Mg2PdAg (P4/mmm), (103) surface; DFT (r2SCAN); workfunction 3.89 eV
B2 MgHg; DFT (r2SCAN); net magnetization 0.00 μ_B/atom
Cs3BAs2 (C2/c); DFT (r2SCAN); V/N 36.4 Å³ per atom
Ta4CoGe (P4/mcc); DFT (r2SCAN); incompressibility 222 GPa